Simulation summary

RPBE gives VFe$_{2}$ (space group P$\bar{3}$m1, trigonal) an electronic density of states at the Fermi level N(E$_{F}$) of 1.204 states/eV per atom, an average v$_{F}$ of 2.929 10⁵ m/s, a spin polarization around the Fermi energy of 1.95 % and a maximum site-projected spin moment of 1.200 μB.
DFT (LDA) predicts that WTiO$_{4}$ (space group Cmmm, orthorhombic) (+0.75% uniaxial strain along [001]) has an electronic density of states at the Fermi level N(E$_{F}$) of 0.559 states/eV per atom, an E$_{strain}$ of 0.527 meV/atom and a σ (uniaxial, tension positive) of 2.274 GPa.